First-principles data

crystal	symmetry	system	theory	remark	mean outward shift of the defect site's first shell of neighbours [Å]	largest shift of a host atom [Å]
Y3Mn3S8	R-3m	neutral Y vacancy, 28-atom cell	DFT-PBEsol	not the ground state	-0.005	0.159
monoclinic ordered YHf₀.₅Zr₀.₅N₂	P2/m	neutral Hf vacancy defect, 64-atom cell	DFT-r2SCAN	-	0.158	0.167
monoclinic GaIn₂NaI₄	P2/m	neutral I on the Na site, 32-atom cell	DFT-PBEsol	-	0.405	0.474
tetragonal ordered AlP₀.₂Sb₀.₈	I-4	neutral Al vacancy defect (next to 1 P and 3 Sb), 40-atom cell	DFT-r2SCAN	-	-0.214	0.428
Cs3CdBr5	I4/mcm	neutral Cs vacancy (10-fold site), 36-atom cell	DFT-r2SCAN	-	0.227	0.373
tetragonal Y₈S₇	I4/mmm	neutral S vacancy defect (site 3 of 3), 30-atom cell	DFT-r2SCAN	-	0.006	0.047
rhombohedral RuLi₄H₆	R-3c	neutral H vacancy defect, 44-atom cell	DFT-HSE06	-	-0.007	0.140
monoclinic SnZnGe₂O₇	C2	neutral O vacancy defect (site 1 of 4), 33-atom cell	DFT-HSE06	-	-0.286	0.416
Cd3Hg3S2Te4	Pm	neutral Cd vacancy (next to 4 Te), 24-atom cell	DFT-r2SCAN	-	-0.273	0.307
monoclinic Al₆Ni₃NbTa₂	Cm	neutral Al vacancy defect (site 4 of 6), 36-atom cell	DFT-r2SCAN	-	-0.022	0.146
monoclinic Sn₅Ge₇	P2	neutral Ge vacancy defect (site 4 of 4), 24-atom cell	DFT-r2SCAN	-	-0.261	0.491
BaYAgS2Se	Cmcm	neutral Se vacancy, 36-atom cell	DFT-r2SCAN	-	-0.218	0.798
tetragonal NbTa₂Hf₂C₅	I4/mmm	neutral Ta vacancy defect, 50-atom cell	DFT-r2SCAN	-	0.087	0.175
monoclinic YBa₃Sb₃	C2/c	neutral Y vacancy defect, 28-atom cell	DFT-r2SCAN	-	0.273	0.672
monoclinic GaIn₂P₂As	Cm	neutral Ga vacancy defect, 36-atom cell	DFT-r2SCAN	-	-0.130	0.360
kappa-Co3AlC	Pm-3m	neutral Co-on-Al antisite, 35-atom cell	DFT-PBEsol	-	-0.005	0.008